Calculations on the (10-10) surface of ZrTaB2 in R-3m (5.8 Å film) with PET-MAD-S 1.6 (machine-learned potential) yield a surface energy γ of 2.60 J m-2. With DFT (PBEsol), we obtain for FeCoNi(100) in I4mm, tetragonal (4.9 Å thick layer) an E_vac − EF of 4.54 eV. Calculations on Si replacing As in proustite (Ag3AsS3) (on 1 of 4 sublattice sites) with DFT (PBEsol) yield a substitutional energy of 0.03 eV. With DFT (PBE), we obtain for tetragonal Pt2Si(100) (9.9 Å thick layer) a surface energy γ of 1.51 J m-2. With DFT (PBEsol), we obtain for ordered Ga0.5Al0.5N(11-20) in P3m1, trigonal (6.3 Å thick layer) a CBM depth below vacuum of 3.65 eV. Calculations on CdCrSe2 in R3m, rhombohedral with PET-OMat-S (machine-learned potential) yield an enthalpy of formation of -0.36 eV/atom. With DFT (PBE), we obtain for ZnAuGe2(100) in Pmn21, orthorhombic (8.0 Å thick layer) an electronic DOS in a window of about ±0.2 eV centered on the Fermi energy of 0.336 states/eV per atom. With DFT (PBEsol), we obtain for the (100) surface of HfO2 in P42/nmc (5.3 Å film) an average distance from each atom to its closest neighbor of 2.064 Å, a slab thickness between the outermost nuclei of 3.694 Å and a shortest interatomic distance of 2.026 Å.